With DFT-r2SCAN, we obtain for cubic CsLiMoO4 a powder d of 1.15 pm/V, a largest d with pump and harmonic polarised alike of 1.57 pm/V, a refractive index of 1.57 and a Miller ratio of 0.366 pm/V.

Calculations on orthorhombic Gd3GaO6 (space group Cmc21) (at 300 kelvin) with DFT-r2SCAN yield a cubic forces at classical thermal displacements percent of harmonic of 16, a four phonon percent of heat carrying phonons scattering of 5 and a tunnelling percent of conductivity of 7.

With DFT-r2SCAN, we obtain for cubic Ti4As3 (space group I-43d) a phonon-limited resistivity at 300 K of 120.0 μΩ cm.

Calculations on Gd2MoO6 (space group C2/c) with PBEsol+U (remark: without LO-TO splitting) yield a top optical phonon of 851 cm-1.